The etch step (*O)2Si(OH)2 + H2O(g) + NH3(g) → (*O)Si(OH)3 + *OH + NH3(g) (H2O breaking the Si-O back bond, with NH3 as the proton's relay) on SiO2(0001) (α-quartz, 9.7 geminal SiOH/nm²) (lateral cell size: 1.44 nm²) was studied in r2SCAN+rVV10, where its vibrational zero-point correction to ΔE‡ with respect to the pre-reaction adsorption complex equals -0.03 eV, its zero-point correction to the barrier measured from the separated reactants equals 0.18 eV, its ΔZPE for co-adsorption of both molecules prior to reaction equals 0.21 eV and its ZPE contribution to the overall reaction energy (reactants and products both separated) equals 0.11 eV.